Calculated properties

According to r²SCAN, a (100)-oriented surface of YSnF7 (space group P2_1) (F termination above F and F, from the bulk band edges) has an IP of 10.84 eV. At the r2SCAN+rVV10 with HSE06 band edges level, V_Sr in Sr2ZnBiP (space group P2_1/m) (2e (0.19, 0.25, 0.39), under optimal growth conditions for forming this defect) shows a formation energy in the 0 charge state with the Fermi level at the valence band maximum of 2.89 eV, a formation energy in the -1 charge state with the Fermi level at the valence band maximum of 2.89 eV and a formation energy in the -2 charge state with the Fermi level at the valence band maximum of 2.92 eV. At the r2SCAN with HSE06 band edges level, C_N in CdGaON (space group Pca2_1) (remark: further charges may be stable) shows a no. of unpaired e⁻ (charge +1) of 2, a no. of unpaired e⁻ (charge 0) of 1 and a no. of unpaired e⁻ (charge -1) of 0.00. According to r²SCAN, a (11-1)-oriented surface of YAg(CO3)2 (space group C2/c) (O termination above CO, O, Ag, O and YCO2) has a γ_surf of 0.83 J m-2.